Ru2Al3 (#139), Mo incorporated on the Al sublattice (next to 6 Al and 8 Ru), 1 in 15 by rev-vdW-DF2 → electronic DOS in a window of about ±0.4 eV centered on the Fermi energy 0.256 states/eV per atom
(010)-oriented Ag5Al surface (#65), 12.1 Å film by PBEsol → computed VBM–CBM gap 0.00 eV
TaNbW6 (#65), neutral Nb vacancy, 32-atom cell, from the pure elements by vdW-DF3-opt2 (remark: doubtful: it includes the strain energy of another functional's geometry) → ΔEf 4.60 eV
lead(II) selenide (PbSe) (#194), (11-20) surface, 8.4 Å film by sX-LDA → computed lowest direct bandgap 1.236 eV; vs expt.: bulk PbSe (rocksalt, Fm-3m): smallest direct gap = 0.29 eV (300 K, direct)
r-TiAl2, Mg incorporated on the Ti sublattice, 5% Mg by HSE06 → electronic DOS in a window of about ±0.4 eV centered on the Fermi energy 0.322 states/eV per atom
LuY2Fe3Co6 (#166) by N12 → net magnetization 1.07 μB/atom
Ta3Mo3Si8 (#38) by LDA → computed VBM–CBM gap 0.00 eV
Na2LiCoH6 (Fm-3m) by PBEsol (remark: without LO-TO splitting) → maximum zone-center phonon frequency (no LO-TO splitting) 1891 cm⁻¹
(101)-oriented RhCu5 surface (#123), 10.0 Å film by BLYP → electronic DOS in a window of about ±0.2 eV centered on the Fermi energy 0.610 states/eV per atom
Ag2HgGeTe4 (#121) by HSE06 → computed lowest direct bandgap 0.211 eV
CaPdF4 (#140), Sr incorporated on the Ca sublattice, 1 in 4 by r2SCAN+rVV10 → substitutional energy -0.02 eV
TaNb6Ru7 (C2/m), (110) surface, 8.5 Å film by r2SCAN → E_vac − EF 4.22 eV
Nb2V3Rh (#194), Mo incorporated on the vanadium sublattice, 5.56% Mo by rev-vdW-DF2 → electronic DOS in a window of about ±0.4 eV centered on the Fermi energy 1.113 states/eV per atom
Pb6Sn6S8Te3Se (Cm) by PET-OMAD-S (machine-learned potential) → polycrystalline transverse sound velocity 1.870 km/s, elastic-constant Debye temperature TD 207.9 K
RbGaP (C2/m), (010) surface, 9.9 Å film by N12-SX → computed VBM–CBM gap 1.01 eV
Pd2NiZn (#123), neutral Ni vacancy, 32-atom cell by r2SCAN → electronic DOS in a window of about ±0.4 eV centered on the Fermi energy 0.638 states/eV per atom, spin polarization near the Fermi level -61.70 %, M_tot per cell 6.34 Bohr magnetons, maximum atom-resolved spin moment 0.934 Bohr magnetons
W3MoSe2Te6 (#187), neutral Te on the Se site, 36-atom cell by r2SCAN+rVV10 → average outward movement of the atoms coordinating the defect site 0.088 angstrom, largest host-atom relaxation distance 0.090 angstrom
(110)-oriented Y2RuNi surface (#123), 4.7 Å film by PBEsol (remark: doubtful) → electronic DOS in a window of about ±0.2 eV centered on the Fermi energy 0.792 states/eV per atom
(100)-oriented Cd4HgSeTe4 surface (#44), 4.5 Å film by r2SCAN → surface energy γ 0.21 J/m2
Ni2SnSb (Pmmn), (100) surface, 11.9 Å film by r2SCAN → E_vac − EF 4.67 eV
In3Ti2SnO6 (#12) by r2SCAN → electronic DOS in a window of about ±0.4 eV centered on the Fermi energy 0.281 states/eV per atom, spin polarization near the Fermi level 2.40 %, GH 62.64 GPa, Young's modulus (Voigt–Reuss–Hill average) 162.5 GPa, maximum atom-resolved spin moment 0.462 Bohr magnetons, mixing energy relative to InSnO2 and InTiO2 in the R-3m structure -88.10 meV atom⁻¹
A15 Ta3Sn, W incorporated on the Ta sublattice, 1 in 24 by r2SCAN → electronic DOS in a window of about ±0.4 eV centered on the Fermi energy 0.894 states/eV per atom
Co3Ni (#194) by vdW-DF2 → electronic DOS in a window of about ±0.4 eV centered on the Fermi energy 0.920 states/eV per atom, spin polarization near the Fermi level -52.72 %, maximum atom-resolved spin moment 1.600 Bohr magnetons
Pd7ZnSb2As2 (I4/mmm) by SevenNet-0 (machine-learned potential) → lowest zone-centre optic mode frequency (negative when imaginary) -25.88 cm⁻¹